DFT results

monoclinic Al2InGa2As5 (Cm), +2.4% biaxial strain in the (010) plane, other dimensions held by PET-OMAD-S+D3(BJ) (machine-learned potential) -> energy difference ΔE with respect to the unstrained lattice 12.78 meV per atom, direction-averaged in-plane stress σ_ip (positive for tension) 3.500 GPa
NiSiO3 (R-3), -2.25% uniaxial strain along [0001], other dimensions held by rigid-ion Morse (force field) -> energy difference ΔE with respect to the unstrained lattice 5.680 meV per atom, longitudinal stress in uniaxial tension (+) or compression (−) -9.031 GPa